| Formula | Space group | Case | Functional | Remark | Result |
|---|---|---|---|---|---|
| InFeTa<sub>2</sub>O<sub>8</sub> | Cm | - | r²SCAN | doubtful | hole effective mass (harmonic mean over directions) 3.334 m_e |
| Sn3SiGe | Imma | - | r²SCAN | - | electronic density of states near the Fermi level (within about 0.4 eV) 0.088 states/eV per atom; polycrystalline shear modulus in the Voigt-Reuss-Hill approximation 32.94 GPa; Hill-averaged Young's modulus 82.08 GPa; enthalpy of mixing ΔH<sub>mix</sub> from the Imma end members Sn<sub>3</sub>Si<sub>2</sub> and Sn<sub>3</sub>Ge<sub>2</sub> 3.822 meV/atom; polycrystalline Poisson's ratio ν (Hill average) 0.246; empirically estimated Vickers hardness 4.974 GPa |
| Ta<sub>2</sub>W<sub>3</sub>Si<sub>10</sub> | C2/m | - | PET-OMat-S (machine-learned potential) | without LO-TO splitting | highest-frequency Γ mode without LO–TO splitting 416 1/cm |
| ZrNb<sub>3</sub>O<sub>6</sub> | R-3 | W substitutional on Nb (W<sub>Nb</sub>), on 1 of 12 sublattice sites | LDA | doubtful: the moment doesn't fit the electron count, so bands are partly filled on this k-mesh | net spin magnetization integrated over the cell 0.791 μ_B; maximum atom-resolved spin moment 0.211 μ_B |
| perovskite ZnGeO<sub>3</sub> | Pnma | (001) surface plane, 7.5 Å thick film | r²SCAN | - | surface energy γ 1.38 J m⁻² |
| Ag<sub>3</sub>Cu<sub>2</sub>Al<sub>3</sub> | P3m1 | (11-20) surface plane, 4.3 Å thick film | LDA | - | work function 4.42 eV |
| SnSi<sub>2</sub>Ge<sub>3</sub> | P6<sub>3</sub>mc | neutral Si-on-Ge antisite defect (Si<sub>Ge</sub>) (next to 3 Si and 1 Sn), 36 atoms/cell | SCAN0 | doubtful | calculated largest E<sub>g</sub> near the Fermi energy 0.767 eV; calculated energy separation between the highest filled and lowest empty states 0.767 eV |
| Ag<sub>2</sub>ZnGeTe<sub>4</sub> | I-42m | - | LDA | - | electronic density of states near the Fermi level (within about 0.4 eV) 0.253 states/eV per atom |
| Y<sub>4</sub>AsTe<sub>3</sub> | Cmmm | P substitutional on As (P<sub>As</sub>), on 1 of 4 sublattice sites | GGA-PBEsol | - | electronic density of states near the Fermi level (within about 0.4 eV) 0.435 states/eV per atom |
| AlSe | P63mc | sheet, 4 layers | HSE06@PBE | - | electron affinity 3.76 eV |
| ZrVCuAgGa<sub>4</sub> | Pmm2 | - | r²SCAN | doubtful: the cells may be in different spin or electronic states, so their differences needn't come from the stated change | electronic density of states near the Fermi level (within about 0.4 eV) 0.579 states/eV per atom; enthalpy of mixing ΔH<sub>mix</sub> from the P4mm end members ZrVCu<sub>2</sub>Ga<sub>4</sub> and ZrVAg<sub>2</sub>Ga<sub>4</sub> 34.15 meV/atom |
| HfMo<sub>2</sub>N<sub>3</sub> | P6<sub>3</sub>22 | (10-10) surface plane, 13.0 Å thick film | GGA-PBEsol | - | surface energy γ 2.57 J m⁻² |
| BaLaAuTe<sub>3</sub> | Cmcm | Co substitutional on Au (Co<sub>Au</sub>), on 1 of 6 sublattice sites | r²SCAN+rVV10 | - | net spin magnetization integrated over the cell 2 μ_B; maximum atom-resolved spin moment 1.924 μ_B |
| SrNi<sub>2</sub>As<sub>2</sub>O<sub>8</sub> | R-3 | neutral As-on-Ni antisite defect (As<sub>Ni</sub>), 52-site supercell, all Δμ = 0 relative to the elemental phases | r²SCAN | - | formation energy E<sub>f</sub> 4.12 eV |
| CsRbBr<sub>2</sub>F<sub>2</sub> | I4mm | (100) surface plane, 10.4 Å thick film | HSE06 | - | surface energy γ 0.18 J m⁻² |
| Hf<sub>2</sub>ZrC<sub>3</sub> | I4/mmm | (110) surface plane, 6.9 Å thick film | LDA | - | calculated band gap 0.00 eV |